Within r²SCAN, an O atom (bonded to 3 In and 1 Ga; to 3 In without the defect; 2.74 Å from the defect) at interstitial H (charge -1; as H on metal; nearest metals Ga at 1.8 Å, In at 1.9 Å, Ga at 2.7 Å, Zn at 3.0 Å and In at 3.1 Å) in amorphous InGaZnO4 (remark: such values missed their lab check; a learned potential made the glass; usually not the lowest form at this charge; the sign means little, as η is near 1) is found to have a ¹⁷O C_Q of 3.46 MHz and a η<sub>Q</sub> of 0.97.